Q: What does r2SCAN give for La6Bi3PSe2 in C2/m?
A: The mean distance from the Bi site to its 6 nearest neighbours is 3.269 Å.

Task: estimate the HSE06 result for Y3ScBi4O12 in Pm.
Answer: mean distance from the Bi site to its 6 nearest neighbours 2.415 Å

Task: estimate the r2SCAN result for monoclinic YBiCu2Te4 in P2/m.
Answer: mean distance from the Bi site to its 6 nearest neighbours 3.127 Å

Task: estimate the r2SCAN result for monoclinic Pb4BiSbBr2 in P2/m.
Answer: mean distance from the Bi site to its 6 nearest neighbours 3.181 Å

Q: What does r2SCAN give for monoclinic Ag3Ga2BiSe6 in C2/m?
A: The mean distance from the Bi site to its 6 nearest neighbours is 2.909 Å.